Y4HfN5 (No. 166); r²SCAN; bulk modulus: 188 GPa
Mg2MnNi2Cu (No. 63), (021) slab; r²SCAN; WF: 3.6 eV
Pt2NiAl (No. 139), (114) slab; r²SCAN+rVV10; WF: 4.8 eV
silicon ditelluride (No. 122); r²SCAN+rVV10; bulk modulus: 20 GPa
CsInF3 (No. 225); r²SCAN+rVV10; formation energy from the elements: -2.8 eV atom⁻¹
Al2V4O13 (No. 12); r²SCAN; modulus of rigidity: 60 GPa; Young's modulus E: 152 GPa
Li3Ta8Co8Ga3Sn5 (R3m), (10-11) surface, no spin; r²SCAN (remark: may be polar); surface energy γ: 2.1 J/m²
PtZnAl4As4 (No. 82); r²SCAN; modulus of rigidity: 33 GPa; Young's modulus E: 86 GPa
Th2AlC (No. 194); r²SCAN; bulk modulus: 73 GPa
InSn3 (No. 115); GGA-PBEsol; ρ_calc: 7.21 g cm⁻³; energy above the convex hull of competing phases: 43 meV atom⁻¹; density of states at the Fermi level: 0.52 per eV per atom
B4SbAs3 (No. 31); HSE; magnetic moment per atom: 0.0 Bohr magnetons per atom
MgZr4N5 (I4/m); r²SCAN; bulk modulus: 243 GPa
TiAl2Si (No. 139); r²SCAN; magnetic moment per atom: 0.0 Bohr magnetons per atom
CsHg (P-1); r²SCAN+rVV10; formation energy from the elements: -0.2 eV atom⁻¹
CaCoPt4AuSn (No. 123), (112) slab; r²SCAN (remark: on (112), O next to Au and Ca, H to Pt); H2O dissociated-state energy with the fragments next to each other (r2SCAN meta-GGA): -0.53 eV
BeGa2SnAs4 (No. 121); r²SCAN; ρ_calc: 5.23 g cm⁻³; energy above the convex hull of competing phases: -2 meV atom⁻¹; cohesive energy (E_coh): 3.38 eV atom⁻¹